Relaxed structures from a DFT study of Zn on Hf's site near the interface of amorphous HfO2 on amorphous InGa3Zn2O8

They can include metastable forms and reference structures, such as a clean host or a free molecule. Learned potentials proposed many of the starting structures, and made any amorphous part.

A periodic cell (Ga30Hf39In10O160Zn21, charge +1, net moment 1 μB), relaxed in r2SCAN:
260
Lattice="11 0 0 0 11 0 0 0 25.96" pbc="T T T"
Ga 0.833 4.955 0.132
O 9.137 9.331 0.144
O 6.209 8.774 0.347
O 0.653 1.325 0.39
Ga 1.853 9.318 0.573
O 4.181 0.039 0.71
O 4.524 5.793 0.713
O 0.42 8.145 0.783
Zn 4.763 1.914 0.904
O 3.487 8.438 0.91
O 10.178 5.966 0.97
In 9.795 2.376 1.091
O 1.787 5.529 1.65
Zn 7.315 1.015 1.734
O 7.172 5.707 1.665
Zn 6.984 7.705 1.836
Ga 4.741 9.713 1.932
In 9.977 9.705 2.005
O 1.181 10.359 1.992
Ga 1.443 1.299 2.114
O 3.157 2.093 2.15
Zn 5.726 4.471 2.214
Ga 0.486 6.799 2.233
O 6.116 2.494 2.311
O 9.335 0.738 2.436
O 0.558 2.985 2.437
In 3.482 6.744 2.426
O 8.851 3.624 2.521
Ga 8.899 5.524 2.509
O 8.817 7.892 2.458
Zn 2.582 3.879 2.679
O 6.316 10.637 2.653
O 5.245 7.948 2.9
O 1.745 7.89 3.075
O 4.216 4.885 3.372
O 3.656 10.185 3.448
O 10.578 5.788 3.53
Zn 3.953 1.089 3.671
Zn 7.624 2.788 3.742
Ga 1.817 9.689 3.724
Ga 0.166 4.071 3.919
O 1.27 0.71 4.072
O 10.214 9.627 4.126
O 8.147 5.966 4.262
Ga 6.801 10.569 4.412
In 10.131 0.768 4.508
O 1.89 4.281 4.561
In 8.95 7.907 4.568
Ga 5.395 7.827 4.753
O 8.036 0.957 4.899
O 3.434 6.875 4.889
O 7.033 8.827 4.88
O 10.225 2.949 5.036
O 6.575 3.539 5.102
Ga 3.466 5.028 5.182
O 3.666 2.02 5.257
Ga 7.199 5.158 5.571
O 1.7 9.308 5.555
O 5.851 6.367 5.746
O 5.827 0.255 5.828
In 1.918 1.263 6.055
Zn 5.058 2.887 6.197
Ga 2.755 7.975 6.179
O 4.555 8.65 6.374
O 10.861 0.335 6.54
O 9.763 7.862 6.469
Zn 0.018 9.323 6.569
Ga 7.439 1.056 6.731
Ga 10.431 3.383 6.82
O 4.049 4.498 6.862
Ga 4.758 10.375 7.034
O 1.062 2.675 7.323
O 10.54 5.132 7.302
O 7.95 5.161 7.275
O 3.058 0.019 7.386
Zn 5.669 7.214 7.433
O 6.319 2.273 7.556
O 9.091 2.284 7.566
Ga 9.133 6.59 7.64
O 2.01 7.417 7.743
O 8.345 10.712 7.71
Ga 9.942 0.591 8.196
O 7.417 7.621 8.232
Zn 0.924 5.85 8.318
O 5.827 10.423 8.507
O 0.392 9.829 8.625
In 7.693 3.572 8.671
Ga 4.206 4.649 8.798
Ga 7.449 9.41 8.82
O 4.543 6.637 8.896
Ga 2.209 10.331 8.886
Zn 1.77 2.661 9.035
Zn 5.472 1.475 9.158
O 3.777 2.847 9.156
O 10.211 6.895 9.221
Ga 2.852 7.379 9.469
O 6.02 4.607 9.589
O 2.371 5.453 9.625
O 3.476 9.169 9.565
O 1.956 0.768 9.964
O 9.905 0.998 10.024
Ga 10.723 8.702 9.99
O 7.164 2.036 10.082
O 8.941 9.336 10.106
In 6.33 6.633 10.19
O 8.864 4.163 10.443
O 6.413 8.844 10.456
O 1.341 7.858 10.6
Ga 9.556 5.877 10.689
Ga 4.843 9.853 10.716
O 4.841 0.669 10.767
O 1.132 3.135 10.773
Ga 8.307 0.927 11.004
Zn 0.487 0.465 11.13
In 3.334 1.985 11.202
O 8.149 6.87 11.184
Ga 1.85 4.79 11.442
Zn 7.203 3.474 11.534
O 3.56 4.018 11.696
O 10.98 5.335 11.695
Ga 7.947 8.816 11.67
O 0.086 9.626 11.849
O 5.085 6.695 11.87
In 10.255 3.162 12.013
O 7.678 10.685 12.201
O 4.499 9.353 12.425
O 8.343 2.108 12.49
Ga 4.739 5.073 12.533
Ga 1.141 8.068 12.491
O 10.982 1.313 12.813
O 2.118 6.352 12.829
O 2.831 0.958 12.944
O 6.261 4.157 12.983
Zn 5.706 8.053 13.208
O 1.304 3.761 13.323
O 10.594 7.433 13.402
O 7.601 8.26 13.371
Zn 10.389 10.425 13.464
Zn 3.446 10.232 13.66
O 9.718 4.217 13.814
Hf 0.253 5.552 13.875
Hf 7.408 0.823 14.069
Hf 1.553 1.972 14.081
O 2.099 8.649 14.073
O 4.312 5.266 14.383
Zn 8.929 7.48 14.526
O 5.721 2.055 14.691
Hf 3.182 6.951 14.706
O 8.929 10.706 14.71
Hf 5.765 4.049 15.044
O 4.927 7.965 14.986
O 0.552 10.841 15.058
O 8.447 2.164 15.32
O 6.12 10.64 15.279
O 1.67 5.698 15.377
O 3.012 2.461 15.495
O 7.345 5.091 15.615
O 10.079 5.983 15.619
O 3.315 10.586 15.569
O 0.364 2.268 15.722
Hf 9.157 4.105 15.81
Hf 9.935 0.89 16.075
Hf 4.592 1.031 16.089
O 7.963 7.952 16.142
Hf 1.567 9.498 16.176
Hf 6.167 8.885 16.428
O 2.716 7.707 16.605
O 0.003 8.143 16.713
O 5.42 3.954 17.046
Hf 1.813 3.031 17.13
O 10.967 4.166 17.068
Hf 0.703 6.244 17.093
O 5.497 7.167 17.549
O 10.113 10.423 17.474
O 5.898 1.202 17.616
O 8.458 4.3 17.725
Hf 9.136 8.536 17.728
O 9.517 1.885 17.848
Hf 6.862 5.607 17.83
O 3.463 1.919 17.895
O 7.496 9.745 17.911
O 2.103 10.135 17.942
O 2.188 4.838 18.027
O 4.958 9.674 17.992
Hf 3.723 8.03 18.43
O 1.012 1.809 18.546
O 8.242 6.89 18.679
Hf 5.242 2.849 18.81
Hf 10.074 3.696 18.91
O 10.768 5.797 18.93
O 1.679 7.488 18.953
Hf 10.077 0.475 19.209
Hf 6.386 10.95 19.211
Hf 2.631 0.573 19.317
O 6.144 4.707 19.475
O 10.163 8.485 19.532
O 3.853 6.41 19.67
O 6.898 2.058 19.769
Hf 1.774 5.615 19.947
O 4.578 0.954 19.988
O 3.233 9.351 20.117
O 8.404 10.804 20.137
O 8.85 4.593 20.247
O 0.729 10.816 20.213
O 9.821 2.126 20.428
O 4.145 3.496 20.44
O 0.718 3.925 20.365
Hf 9.463 6.586 20.436
Hf 1.026 8.783 20.444
O 6.149 9.821 20.999
O 2.303 1.669 21.126
Hf 7.587 3.316 21.177
Hf 4.707 5.366 21.236
O 0.431 6.884 21.264
O 8.037 7.772 21.348
Hf 0.474 2.295 21.592
O 2.644 5.735 21.794
Hf 8.102 9.764 21.835
Hf 4.373 9.107 21.863
O 10.356 9.591 21.904
Hf 4.131 2.078 22.013
O 6.63 4.934 22.012
O 5.303 7.231 22.006
O 2.179 8.645 22.285
O 9.177 5.764 22.423
O 4.171 0.023 22.512
O 6.156 2.245 22.451
O 8.695 2.905 22.821
O 4.195 4.054 22.924
Hf 7.297 6.602 22.902
Hf 1.578 6.869 23.13
O 0.496 0.979 23.238
O 0.432 3.533 23.158
O 8.015 0.157 23.374
Zn 0.716 10.079 23.439
O 7.038 8.651 23.631
O 8.542 8.67 23.741
Hf 9.619 4.423 23.903
O 0.131 8.29 23.928
O 4.464 8.994 24.003
O 3.162 1.775 24.054
Hf 7.178 2.038 24.195
O 3.108 6.544 24.446
O 0.27 5.902 24.532
O 5.845 6.04 24.496
Hf 3.958 10.932 24.572
Hf 1.239 2.223 24.661
O 8.476 6.23 24.736
O 5.94 0.437 24.83
Hf 4.128 4.535 24.836
O 2.063 10.201 24.964
O 8.1 3.637 25.11
Hf 7.551 10.143 25.126
Hf 9.959 7.526 25.33
O 5.439 3.122 25.449
O 2.305 3.913 25.445
Hf 4.705 7.519 25.351
O 10.675 3.549 25.567
Zn 7.127 5.145 25.785
O 8.153 1.028 25.954

A periodic cell (Ga30Hf39In10O160Zn21, charge +1, net moment 1 μB), relaxed in r2SCAN:
260
Lattice="11 0 0 0 11 0 0 0 25.96" pbc="T T T"
O 8.104 1.032 0.001
O 5.213 3.616 0.195
Ga 0.714 4.937 0.224
O 6.184 8.734 0.261
O 0.605 1.366 0.41
Ga 1.785 9.389 0.6
O 4.354 0.098 0.701
O 4.315 6.052 0.751
O 0.356 8.185 0.909
Zn 4.692 1.979 1.033
O 10.099 5.943 1.014
O 3.431 8.577 0.969
In 9.693 2.33 1.085
O 7.109 5.79 1.567
Zn 7.25 0.807 1.717
O 1.68 5.565 1.722
Zn 5.45 4.774 1.893
Zn 6.925 7.801 1.868
In 9.919 9.708 1.968
Ga 4.664 9.764 2.016
O 1.131 10.415 2.012
Ga 1.369 1.349 2.166
O 3.056 2.126 2.186
Ga 0.401 6.828 2.338
O 9.289 0.69 2.427
O 0.419 3.021 2.437
O 8.601 3.58 2.421
O 8.787 7.932 2.421
Ga 8.757 5.465 2.508
In 3.354 6.841 2.529
O 6.474 10.244 2.587
O 5.906 1.904 2.664
Zn 2.531 3.913 2.685
O 5.17 7.937 2.945
O 1.649 7.946 3.173
O 4.173 4.896 3.341
O 3.624 10.321 3.474
O 10.447 5.774 3.558
Zn 4.208 1.254 3.667
Zn 7.37 2.774 3.661
Ga 1.775 9.784 3.755
Ga 0.124 4.083 3.953
O 1.184 0.743 4.091
O 10.188 9.616 4.12
O 8.006 5.996 4.205
Ga 6.795 10.495 4.385
In 10.069 0.762 4.522
In 8.94 7.892 4.548
O 1.845 4.313 4.558
Ga 5.405 7.783 4.777
O 8.001 0.88 4.906
O 3.377 6.845 4.888
O 10.172 2.957 5.041
O 7.027 8.775 4.965
O 6.556 3.501 5.17
Ga 3.452 4.999 5.187
O 3.629 2.088 5.255
Ga 7.167 5.137 5.567
O 1.699 9.355 5.583
O 5.769 0.224 5.758
O 5.784 6.308 5.775
In 1.915 1.263 6.037
Ga 2.719 7.973 6.163
Zn 5.015 2.887 6.258
O 9.762 7.842 6.448
O 4.527 8.617 6.368
O 10.836 0.338 6.548
Zn 10.988 9.331 6.562
Ga 7.376 0.996 6.703
Ga 10.417 3.377 6.823
O 3.996 4.497 6.888
Ga 4.733 10.35 6.999
O 1.054 2.672 7.313
O 7.956 5.149 7.254
O 10.544 5.131 7.284
O 3.062 0.037 7.384
Zn 5.655 7.207 7.443
O 6.304 2.226 7.56
O 9.088 2.293 7.584
Ga 9.14 6.573 7.627
O 2.006 7.402 7.737
O 8.332 10.707 7.712
Ga 9.916 0.612 8.187
O 7.412 7.601 8.234
Zn 0.933 5.831 8.3
O 5.828 10.4 8.454
O 0.404 9.809 8.617
In 7.68 3.555 8.657
Ga 4.192 4.646 8.816
Ga 7.447 9.396 8.809
O 4.542 6.635 8.917
Ga 2.21 10.327 8.871
Zn 1.775 2.644 9.019
Zn 5.481 1.426 9.155
O 3.782 2.832 9.155
O 10.215 6.883 9.211
Ga 2.849 7.375 9.458
O 6.023 4.601 9.574
O 2.375 5.44 9.616
O 3.475 9.164 9.559
O 1.964 0.76 9.958
O 9.906 0.991 10.023
Ga 10.732 8.688 9.975
O 7.161 2.028 10.089
O 8.95 9.325 10.098
In 6.347 6.625 10.183
O 8.869 4.155 10.435
O 6.42 8.847 10.45
O 1.346 7.843 10.593
Ga 9.567 5.868 10.68
Ga 4.833 9.823 10.727
O 4.849 0.637 10.762
O 1.144 3.125 10.763
Ga 8.31 0.92 11.001
Zn 0.491 0.454 11.116
In 3.353 1.974 11.181
O 8.161 6.863 11.184
Ga 1.867 4.78 11.429
Zn 7.22 3.469 11.531
O 3.583 4.015 11.676
O 10.998 5.329 11.682
Ga 7.963 8.811 11.661
O 0.11 9.622 11.844
O 5.12 6.687 11.875
In 10.272 3.153 11.992
O 7.694 10.68 12.205
O 4.5 9.321 12.435
O 8.366 2.102 12.488
Ga 4.753 5.067 12.528
Ga 1.169 8.069 12.483
O 0.016 1.312 12.808
O 2.146 6.356 12.818
O 2.874 0.953 12.937
O 6.276 4.148 12.981
Zn 5.736 8.042 13.211
O 1.347 3.769 13.306
O 10.621 7.432 13.39
O 7.628 8.261 13.367
Zn 10.438 10.413 13.467
Zn 3.462 10.228 13.667
O 9.756 4.21 13.797
Hf 0.287 5.553 13.856
Hf 7.456 0.812 14.07
Hf 1.592 1.977 14.054
O 2.122 8.649 14.079
O 4.338 5.268 14.38
Zn 8.96 7.48 14.511
O 5.776 2.053 14.695
Hf 3.214 6.961 14.701
O 8.976 10.692 14.712
Hf 5.789 4.048 15.036
O 4.968 7.961 14.995
O 0.607 10.83 15.052
O 8.504 2.155 15.311
O 6.16 10.635 15.288
O 1.71 5.697 15.36
O 3.074 2.466 15.465
O 7.378 5.08 15.607
O 10.111 5.983 15.601
O 3.36 10.583 15.582
O 0.425 2.255 15.705
Hf 9.195 4.1 15.786
Hf 9.994 0.881 16.067
Hf 4.637 1.032 16.08
O 7.993 7.944 16.135
Hf 1.609 9.506 16.203
Hf 6.204 8.878 16.435
O 2.763 7.715 16.606
O 0.046 8.138 16.697
O 0.016 4.159 17.03
Hf 1.873 3.054 17.087
O 5.46 3.964 17.052
Hf 0.741 6.243 17.07
O 10.2 10.408 17.457
O 5.933 1.197 17.619
O 5.539 7.145 17.56
O 8.518 4.284 17.708
Hf 9.18 8.537 17.704
O 9.561 1.853 17.838
Hf 6.915 5.583 17.81
O 3.513 1.952 17.881
O 7.551 9.756 17.903
O 2.234 4.853 18.005
O 5.018 9.646 18.028
O 2.173 10.141 17.976
Hf 3.778 8.009 18.447
O 1.077 1.851 18.513
O 8.287 6.881 18.661
Hf 5.28 2.846 18.809
Hf 10.144 3.665 18.874
O 10.81 5.794 18.89
O 1.73 7.49 18.935
Hf 10.104 0.443 19.214
Hf 6.426 10.955 19.217
Hf 2.647 0.635 19.31
O 6.28 4.651 19.476
O 10.197 8.498 19.511
O 3.894 6.367 19.689
O 6.93 2.06 19.766
Hf 1.819 5.629 19.923
O 4.597 0.961 19.979
O 8.423 10.809 20.131
O 8.935 4.572 20.226
O 3.283 9.272 20.17
O 0.79 10.826 20.205
O 9.942 2.104 20.368
O 0.767 3.956 20.351
Hf 9.496 6.563 20.397
Hf 1.05 8.794 20.416
O 4.25 3.53 20.497
O 6.192 9.867 21.05
O 2.337 1.744 21.136
Hf 7.528 3.437 21.104
O 0.471 6.852 21.191
Hf 4.681 5.413 21.335
O 8.107 7.775 21.328
Hf 0.5 2.368 21.602
O 2.643 5.758 21.834
Hf 8.194 9.726 21.839
Hf 4.436 9.183 21.879
O 10.396 9.574 21.945
O 6.603 4.998 22.036
O 5.31 7.294 22.031
Hf 4.16 2.127 22.059
O 2.058 8.688 22.328
O 6.22 2.253 22.438
O 9.151 5.772 22.397
O 4.116 0.094 22.528
O 8.812 2.907 22.655
Hf 7.285 6.713 22.934
O 4.216 4.063 23.03
Hf 1.482 6.868 23.101
O 0.536 1.054 23.233
O 0.453 3.612 23.179
Zn 0.911 10.194 23.311
O 8.285 0.085 23.392
O 10.384 7.896 23.387
O 7.343 8.71 23.573
Hf 9.6 4.441 23.84
Hf 7.46 1.872 23.983
O 4.411 9.078 24.006
O 3.19 1.864 24.149
O 0.343 8.507 24.309
O 3.037 6.571 24.427
O 5.769 6.12 24.538
Hf 3.976 0.013 24.611
O 5.994 0.502 24.639
O 0.247 5.925 24.604
Hf 1.221 2.265 24.705
O 8.435 6.268 24.72
O 7.983 3.625 24.902
Hf 3.981 4.679 24.904
O 2.074 10.314 25.022
Hf 7.412 10.025 25.067
Hf 4.635 7.61 25.369
O 2.206 3.966 25.512
Hf 9.927 7.441 25.468
O 10.561 3.552 25.566
Zn 7.079 5.105 25.71
O 9.054 9.261 25.957

A periodic cell (Ga30Hf39In10O160Zn21), relaxed in r2SCAN:
260
Lattice="11 0 0 0 11 0 0 0 25.96" pbc="T T T"
O 8.128 1 0.007
O 9.07 9.266 0.002
O 5.177 3.56 0.228
Ga 0.679 4.881 0.215
O 6.193 8.68 0.216
O 0.649 1.355 0.509
Ga 1.765 9.384 0.586
O 4.249 0.058 0.711
O 4.289 6.019 0.755
O 0.356 8.162 0.892
O 10.101 5.936 1.016
O 3.4 8.539 0.965
Zn 4.635 1.926 1.059
In 9.702 2.278 1.112
O 7.091 5.806 1.573
Zn 7.238 0.751 1.697
O 1.661 5.522 1.708
Zn 5.428 4.771 1.858
Zn 6.906 7.835 1.867
Ga 4.565 9.74 2.032
In 9.914 9.71 1.968
O 1.097 10.369 2.036
Ga 1.375 1.311 2.238
O 3.057 2.081 2.268
Ga 0.393 6.797 2.32
O 8.607 3.615 2.386
O 8.768 7.955 2.449
O 9.221 0.675 2.505
O 0.387 2.991 2.472
Ga 8.756 5.507 2.492
In 3.327 6.781 2.542
O 6.426 10.167 2.522
O 5.901 1.818 2.662
Zn 2.48 3.876 2.667
O 5.128 7.892 2.947
O 1.63 7.884 3.199
O 4.157 4.814 3.317
Zn 7.221 2.95 3.48
O 3.534 10.286 3.49
O 10.431 5.77 3.561
Zn 4.22 1.19 3.761
Ga 1.669 9.725 3.791
Ga 0.059 4.064 3.952
O 1.143 0.729 4.134
O 10.272 9.598 4.122
O 8.009 6.019 4.206
Ga 6.736 10.437 4.316
O 1.781 4.276 4.55
In 10.008 0.744 4.607
In 8.941 7.92 4.568
Ga 5.394 7.688 4.761
O 3.378 6.697 4.887
O 6.98 8.74 4.966
O 7.988 0.554 5.141
O 10.139 2.943 5.087
O 6.593 3.517 5.117
O 3.619 2.285 5.217
Ga 3.433 4.82 5.167
O 5.493 0.23 5.463
Ga 7.224 5.131 5.579
O 1.688 9.271 5.613
O 5.838 6.286 5.821
In 1.922 1.384 6.001
Ga 2.676 7.839 6.114
Zn 5.123 2.859 6.232
O 4.471 8.533 6.321
O 9.731 7.913 6.485
O 10.908 0.395 6.617
Zn 0.015 9.364 6.635
Ga 7.161 0.573 6.838
Ga 10.489 3.456 6.831
Ga 4.611 10.3 6.788
O 4.064 4.46 6.886
O 8.051 5.104 7.243
O 10.638 5.235 7.18
O 3.052 0.09 7.331
O 1.176 2.83 7.28
Zn 5.681 7.257 7.435
O 6.397 2.131 7.507
Ga 9.21 6.557 7.614
O 2.027 7.367 7.744
O 9.33 2.433 7.813
O 8.489 10.689 7.871
O 6.043 10.381 7.962
Ga 9.985 0.715 8.251
Zn 0.975 5.804 8.334
O 7.46 7.543 8.251
In 7.735 3.514 8.648
O 0.469 9.774 8.642
Ga 4.225 4.652 8.776
Ga 7.574 9.329 8.806
Ga 2.252 10.342 8.835
O 4.58 6.64 8.908
Zn 1.789 2.654 9.013
Zn 5.454 1.556 9.112
O 3.815 2.838 9.159
O 10.258 6.848 9.234
Ga 2.893 7.377 9.435
O 6.057 4.582 9.502
O 3.552 9.177 9.47
O 2.422 5.426 9.621
O 1.976 0.767 9.927
Ga 10.802 8.664 9.999
O 9.939 0.97 10.118
O 7.154 2.023 10.103
In 6.386 6.595 10.141
O 9.02 9.252 10.154
O 6.447 8.907 10.352
O 8.879 4.145 10.48
O 4.823 0.586 10.592
O 1.432 7.846 10.602
Ga 9.579 5.858 10.705
Ga 4.837 9.791 10.735
O 1.186 3.116 10.765
Ga 8.305 0.908 11.016
Zn 0.552 0.437 11.147
In 3.377 1.965 11.163
O 8.155 6.843 11.192
Ga 1.902 4.773 11.438
Zn 7.266 3.468 11.564
O 3.614 4.002 11.68
O 0.03 5.315 11.677
Ga 7.971 8.799 11.666
O 5.165 6.69 11.839
O 0.179 9.611 11.861
In 10.305 3.118 11.989
O 7.666 10.662 12.203
O 4.534 9.308 12.432
O 8.382 2.075 12.506
Ga 4.779 5.078 12.513
Ga 1.206 8.051 12.495
O 0.071 1.31 12.832
O 2.17 6.342 12.823
O 2.927 0.947 12.911
O 6.271 4.127 12.982
Zn 5.754 8.005 13.232
O 1.374 3.756 13.312
O 10.637 7.417 13.369
O 7.641 8.246 13.365
Zn 10.461 10.411 13.464
Zn 3.502 10.217 13.671
O 9.771 4.19 13.781
Hf 0.294 5.534 13.848
Hf 7.471 0.798 14.088
Hf 1.665 1.977 14.074
O 2.15 8.635 14.081
O 4.337 5.279 14.353
Zn 8.978 7.489 14.529
O 5.804 2.036 14.707
Hf 3.212 6.948 14.73
O 8.999 10.687 14.711
Hf 5.739 4.025 15.048
O 4.958 7.959 14.994
O 0.611 10.811 15.037
O 8.54 2.15 15.31
O 6.17 10.619 15.284
O 1.698 5.681 15.359
O 3.148 2.516 15.457
O 3.353 10.608 15.545
O 7.336 5.073 15.573
O 10.09 5.99 15.569
O 0.519 2.212 15.735
Hf 9.147 4.122 15.763
Hf 10.027 0.885 16.07
Hf 4.658 1.02 16.105
O 7.98 7.938 16.136
Hf 1.604 9.493 16.183
Hf 6.194 8.876 16.463
O 2.731 7.699 16.628
O 0.026 8.141 16.685
O 5.429 3.978 17.049
O 10.994 4.162 16.996
Hf 1.9 3.079 17.108
Hf 0.706 6.243 17.059
O 10.187 10.414 17.46
O 5.962 1.211 17.623
O 5.503 7.181 17.576
O 8.485 4.29 17.682
Hf 9.164 8.535 17.723
O 9.576 1.858 17.831
Hf 6.874 5.617 17.811
O 3.531 1.94 17.866
O 7.529 9.734 17.917
O 2.226 10.16 17.897
O 2.203 4.908 18.016
O 4.984 9.701 17.992
O 1.108 1.912 18.528
Hf 3.705 8.11 18.476
O 8.261 6.875 18.646
Hf 5.286 2.846 18.817
Hf 10.113 3.684 18.839
O 10.776 5.834 18.868
O 1.678 7.603 19.023
Hf 10.078 0.444 19.227
Hf 2.676 0.596 19.305
Hf 6.415 10.949 19.261
O 6.246 4.688 19.456
O 10.131 8.505 19.537
O 3.857 6.46 19.716
O 6.935 2.082 19.775
Hf 1.79 5.733 19.928
O 4.618 0.983 19.982
O 8.388 10.832 20.122
O 0.811 10.857 20.111
O 8.912 4.573 20.21
O 3.252 9.432 20.155
O 0.748 4.023 20.31
O 9.944 2.126 20.35
Hf 9.462 6.562 20.417
O 4.278 3.528 20.51
Hf 0.94 8.868 20.571
O 6.14 9.816 20.998
O 2.367 1.76 21.106
Hf 7.512 3.446 21.123
Hf 4.648 5.421 21.332
O 0.395 6.853 21.274
O 8.034 7.729 21.297
Hf 0.547 2.448 21.487
O 2.611 5.684 21.812
Hf 8.316 9.686 21.823
Hf 4.398 9.175 21.875
O 10.322 9.566 21.917
O 6.565 4.986 22.032
Hf 4.165 2.121 22.076
O 5.28 7.277 22.076
O 2.149 8.582 22.299
O 9.132 5.755 22.41
O 4.133 0.086 22.541
O 6.2 2.242 22.455
O 8.758 2.9 22.651
Hf 7.268 6.694 22.932
O 0.869 0.919 22.996
O 4.202 4.053 23.042
Hf 1.503 6.839 23.147
O 0.413 3.484 23.178
O 8.169 0.062 23.358
Zn 0.471 9.982 23.537
O 7.478 8.654 23.588
O 10.686 0.909 23.941
Hf 9.588 4.399 23.851
Hf 7.433 1.853 23.993
O 4.408 9.055 24.02
O 0.168 8.187 24.093
O 3.204 1.855 24.174
O 3.034 6.504 24.447
O 0.201 5.806 24.562
O 5.767 6.082 24.557
Hf 3.93 10.98 24.607
O 5.962 0.489 24.713
Hf 1.193 2.171 24.727
O 8.456 6.267 24.714
O 7.957 3.617 24.908
Hf 3.952 4.611 24.925
Hf 7.409 10 25.049
O 1.984 10.295 24.989
Hf 9.956 7.437 25.435
Hf 4.632 7.572 25.367
O 2.167 3.897 25.525
O 10.533 3.496 25.585
Zn 7.107 5.127 25.714
